Calculated properties

Cu2InAlS4 (space group #82); r2SCAN; volumetric mass density 4.18 g cm⁻³; formation energy with respect to competing phases 5 meV atom⁻¹; cohesive energy of the solid 3.99 eV atom⁻¹